Computed values

formula; system; theory; remark; E_vac − EF [eV]
MoS6Ta2; two-dimensional (2D) nanosheet; HSE; doubtful: this k-mesh is coarse for a metal; 6.22
ZrSnSSe3; sheet; LDA; doubtful; 6.11
MoSn3Se8; sheet; v2-sregTM; not the ground state; 5.68
TiSnTeS3; sheet; HSE; doubtful; 5.69
Ge2SSe3; two-dimensional (2D) nanosheet; GGA-PBEsol; doubtful; 5.70
Nb2S3Te; sheet; r2SCAN+rVV10; doubtful; 5.96
INU; two-dimensional (2D) nanosheet; GGA-PBEsol; doubtful; 3.98
titanium(III) oxychloride; two-dimensional (2D) nanosheet; HSEsol; doubtful: this k-mesh is coarse for a metal; 5.02
PtReSe2Te2; two-dimensional (2D) nanosheet; GGA-PBEsol; doubtful; 4.31
SSeTi; two-dimensional (2D) nanosheet; GGA-PBEsol; doubtful; 5.44
S3SeSnW; two-dimensional (2D) nanosheet, in the unit cell of WReSeS3; r2SCAN+rVV10; doubtful; 5.57
molybdenum ditelluride; two-dimensional (2D) nanosheet, under an in-plane biaxial strain of +1.6%; AM05; -; 4.48
CrSbS4; sheet; LDA; not the ground state; 6.08
TaS2; sheet; GGA-PBEsol; -; 5.09
Ge12Mg; two-dimensional (2D) nanosheet; r²SCAN; -; 4.46
S4SeTa3Te; two-dimensional (2D) nanosheet; GGA-PBEsol; doubtful; 4.66